Formula; Case; Theory; Remark; Result
amorphous In-Ga-Zn-O (In:Ga:Zn = 10:1:1); "In atom (bonded to 5 O and 1 H; to 5 O without the defect; 1.98 Å from the defect) at interstitial H (charge -1; as H on metal; nearest metals In at 1.8 Å, In at 2.0 Å, Ga at 3.2 Å, In at 3.3 Å and Zn at 3.5 Å)"; HSE06 on r2SCAN geometries; "such values missed their lab check, which had only other elements; a learned potential made the glass; usually not the lowest form at this charge"; quadrupole coupling C_Q of ¹¹⁵In -166 MHz
am-InGaZnO4; "In atom (bonded to 5 O; 3.79 Å from the defect) at an O vacancy (charge +2; the missing O was bonded to 2 In, 1 Ga and 1 Zn; nearest metals In at 2.3 Å, In at 2.3 Å, Zn at 2.5 Å, Ga at 2.9 Å and Ga at 3.2 Å)"; HSE06 on r2SCAN geometries; "such values missed their lab check, which had only other elements; a learned potential made the glass"; quadrupole coupling C_Q of ¹¹⁵In 288 MHz
amorphous In-Zn oxide (In:Zn = 1:3); "In atom (bonded to 5 O; 3.01 Å from the defect) at interstitial H (charge -1; as a hydroxyl; nearest metals Zn at 2.3 Å, Zn at 2.4 Å, In at 2.7 Å, Zn at 2.7 Å and Zn at 2.8 Å)"; r²SCAN; "such values missed their lab check, which had only other elements; a learned potential made the glass; it may ionize in a larger cell; metals trap two of the electrons, and in HSE06 such forms are almost never as stable as charge +1"; "quadrupole coupling C_Q of ¹¹⁵In -97 MHz; field-gradient asymmetry η 0.84"
amorphous In-Ga-Zn-O (In:Ga:Zn = 5:1:6); "In atom (neighbours O at 2.06, 2.09, 2.15, 2.17 and 2.19 Å; nearest metal Zn at 2.98 Å; 2.52 Å from the defect) at interstitial H (charge +1; as a hydroxyl; nearest metals In at 2.5 Å, In at 2.7 Å, In at 2.7 Å, Zn at 2.8 Å and Zn at 3.0 Å)"; r²SCAN; "such values missed their lab check, which had only other elements; a learned potential made the glass"; "quadrupole coupling C_Q of ¹¹⁵In 279 MHz; field-gradient asymmetry η 0.28"
amorphous In-Ga-Zn oxide (In:Ga:Zn = 2:1:1); "In atom (bonded to 6 O; 3.13 Å from the defect) at interstitial H (charge +1; as a hydroxyl; nearest metals Ga at 2.5 Å, Zn at 2.6 Å, In at 2.7 Å, Zn at 2.8 Å and In at 3.0 Å)"; LAK on r2SCAN geometries; "such values missed their lab check, which had only other elements; a learned potential made the glass; includes a lasting rearrangement of the glass"; quadrupole coupling C_Q of ¹¹⁵In 263 MHz
amorphous In-Ga-Zn-O (In:Ga:Zn = 4:2:3); In atom (bonded to 5 O at 2.06 to 2.25 Å), non-defective cell, melt-quench realization 6; r²SCAN; "such values missed their lab check, which had only other elements; a learned potential made the glass"; "quadrupole coupling C_Q of ¹¹⁵In 145 MHz; field-gradient asymmetry η 0.83"
amorphous indium-gallium oxide (1:1 In:Ga); "In atom (bonded to 5 O; to 6 O without the defect; 2.61 Å from the defect) at an O vacancy holding one H (charge -1; as H on metal; the missing O was bonded to 4 In; nearest metals In at 2.1 Å, In at 2.3 Å, In at 2.3 Å, In at 2.6 Å and Ga at 3.1 Å)"; HSE06 on r2SCAN geometries; "such values missed their lab check, which had only other elements; a learned potential made the glass; it may ionize in a larger cell; metals trap two of the electrons, and in HSE06 such forms are almost never as stable as charge +1"; quadrupole coupling C_Q of ¹¹⁵In -353 MHz
amorphous In-Ga-Zn-O (In:Ga:Zn = 3:1:2); "In atom (with a share of the trapped electrons; neighbours O at 2.14, 2.18, 2.22, 2.23 and 2.40 Å; nearest metal Ga at 3.06 Å; 1.94 Å from the defect) at an O vacancy (charge 0; the missing O was bonded to 2 In, 1 Ga and 1 Zn; nearest metals Ga at 1.5 Å, In at 1.9 Å, Zn at 2.0 Å, In at 2.6 Å and Ga at 3.0 Å)"; HSE06 on r2SCAN geometries; "such values missed their lab check, which had only other elements; a learned potential made the glass"; "quadrupole coupling C_Q of ¹¹⁵In 160 MHz; field-gradient asymmetry η 0.21"
amorphous In-Ga-Zn-O (In:Ga:Zn = 2:1:3); In atom (bonded to 5 O at 2.08 to 2.16 Å), non-defective cell, melt-quench realization 2; r2SCAN with semicore states; "such values missed their lab check, which had only other elements; a learned potential made the glass"; quadrupole coupling C_Q of ¹¹⁵In 177 MHz
am-In2O3; "In atom (bonded to 5 O; 2.37 Å from the defect) at an O vacancy holding one H (charge +1; as H on metal; the missing O was bonded to 3 In; nearest metals In at 1.6 Å, In at 2.2 Å, In at 2.4 Å, In at 3.1 Å and In at 3.8 Å)"; LAK on r2SCAN geometries; "such values missed their lab check, which had only other elements; a learned potential made the glass; includes a lasting rearrangement of the glass"; quadrupole coupling C_Q of ¹¹⁵In 144 MHz
amorphous In-Ga-Zn-O (In:Ga:Zn = 1:3:2); "In atom (bonded to 6 O; 3.25 Å from the defect) at interstitial H (charge -1; as a hydroxyl; nearest metals Ga at 2.4 Å, Ga at 2.5 Å, Ga at 2.5 Å, Ga at 2.7 Å and In at 3.3 Å)"; r²SCAN; "such values missed their lab check, which had only other elements; a learned potential made the glass; it may ionize in a larger cell; metals trap two of the electrons, and in HSE06 such forms are almost never as stable as charge +1"; "quadrupole coupling C_Q of ¹¹⁵In -267 MHz; field-gradient asymmetry η 0.57"
amorphous In-Ga-Zn-O (In:Ga:Zn = 1:1:4); In atom (bonded to 5 O at 2.04 to 2.19 Å), non-defective cell, melt-quench realization 3; HSE06 on r2SCAN geometries; "such values missed their lab check, which had only other elements; a learned potential made the glass"; quadrupole coupling C_Q of ¹¹⁵In 270 MHz